- Mg2CdSe2S in Cmc21: PBEsol hole eff. mass (directional harmonic avg.) 0.471 m_0, Cd₃Se₂S–Mg₃Se₂S mixing energy (Cmc21 endmembers as reference) 8.254 meV/atom
- monoclinic In₂Al₅AsSb₄P₂ in Cm: LDA hole eff. mass (directional harmonic avg.) 0.266 m_0
- cubic Cu₄BrCl₃ in P4̄3m: PBEsol hole eff. mass (directional harmonic avg.) 0.607 m_0, G_Hill 11.16 GPa, E_Hill 31.54 GPa, highest phonon frequency at q = 0 for the cell used in the calculation 247.6 1/cm, CuCl–CuBr mixing energy (F4̄3m endmembers as reference) 2.385 meV/atom, VRH Poisson's ratio 0.413
- rhombohedral Cu₃AgO₂ in R3̄m: PBE hole eff. mass (directional harmonic avg.) 0.588 m_0, G_Hill 9.44 GPa, E_Hill 27.14 GPa, highest phonon frequency at q = 0 for the cell used in the calculation 604.7 1/cm, transverse acoustic velocity v_T in polycrystalline form 1.234 km s⁻¹, Debye temperature from elastic constants 170.4 K
- monoclinic SnSSe in C2/m: PBEsol+D3(BJ) (remark: doubtful) hole eff. mass (directional harmonic avg.) 0.709 m_0
- hexagonal Sc₃CuS₃Te₂ in P6̄2m: PBE hole eff. mass (directional harmonic avg.) 0.581 m_0, G_Hill 4.10 GPa, E_Hill 11.91 GPa, single-crystal elastic constant C11 59.01 GPa, single-crystal elastic constant C12 47.90 GPa, single-crystal elastic constant C13 25.96 GPa
- Cd3ZnTe2Se2 in Cmm2: PBE+D3(BJ) hole eff. mass (directional harmonic avg.) 0.148 m_0
- rhombohedral Cd₂AsPSe₆ in R3: GLLB-SC hole eff. mass (directional harmonic avg.) 0.921 m_0
- orthorhombic Rb₂CdI₃Cl in Immm: PBE (remark: doubtful) hole eff. mass (directional harmonic avg.) 1.760 m_0
- NaLaHfZrO6 in Cm: PBEsol (remark: doubtful) hole eff. mass (directional harmonic avg.) 1.887 m_0
- Bi3Sb3Se5S4, sheet: PBE hole eff. mass (directional harmonic avg.) 1.413 m_0, mixing energy relative to isostructural BiSbS₃ and BiSbSe₃ sheets 0.853 meV/atom
- tetragonal silicon disulfide (SiS₂) in P4₂/nmc, isolated sheet, 2 layers: RPBE+D3 (remark: doubtful) hole eff. mass (directional harmonic avg.) 0.649 m_0